Simulation summary

Q: What does AM05 give for LaCsSeTe (space group R3m)?
A: The bulk elastic modulus is 30 GPa.

Q: What does HSE06 give for TiAg2Al5 (space group I4/mmm, tetragonal)?
A: The bulk elastic modulus is 99 GPa.

Q: What does PET-OMAD-S (machine-learned potential) give for ScPt5Pb2 (space group I4/mmm, tetragonal)?
A: The bulk elastic modulus is 66 GPa.

Q: What does HSE06 give for La2CoIn8 (space group P4/mmm, tetragonal)?
A: The bulk elastic modulus is 63 GPa.

Task: estimate the PET-MAD-S 1.6 (machine-learned potential) result for Cd3AlGa2Bi3Te3 (space group Cc).
Answer: bulk elastic modulus 40 GPa

Task: estimate the PBEsol result for MgCdC2N4 (space group R-3m, rhombohedral).
Answer: bulk elastic modulus 99 GPa

Q: What does HSE06 give for BePbN2 (space group I-42d, tetragonal) (on the lattice of BeGeN2)?
A: The bulk elastic modulus is 382 GPa.

Task: estimate the PBEsol result for ZrRuFeSn (space group P-43m, cubic).
Answer: bulk elastic modulus 200 GPa

Task: estimate the PET-OMAD-S+D3(BJ) (machine-learned potential) result for Zn8SSe2Te5 (space group Pmm2, orthorhombic).
Answer: bulk elastic modulus 60 GPa

Q: What does SevenNet-0 (machine-learned potential) give for Hf4NbC3N2 (space group R-3m)?
A: The bulk elastic modulus is 273 GPa.

Q: What does CHGNet 0.3.0 (machine-learned potential) give for MgZnTe2O8 (space group P2, monoclinic)?
A: The bulk elastic modulus is 106 GPa.

Task: estimate the PET-OMat-S (machine-learned potential) result for La4ScGa3O12 (space group P-1, triclinic).
Answer: bulk elastic modulus 155 GPa

Q: What does PET-MAD-S 1.6 (machine-learned potential) give for B4NP2As (space group P3m1, trigonal)?
A: The bulk elastic modulus is 179 GPa.

Q: What does r2SCAN give for Al7AsSb6 (space group I-4m2, tetragonal)?
A: The bulk elastic modulus is 58 GPa.

Q: What does EAM (force field) give for TaWNiAl (space group F-43m, cubic)?
A: The bulk elastic modulus is 144 GPa.

Task: estimate the PBEsol result for Cu2PbTe3 (space group Imm2, orthorhombic).
Answer: bulk elastic modulus 50 GPa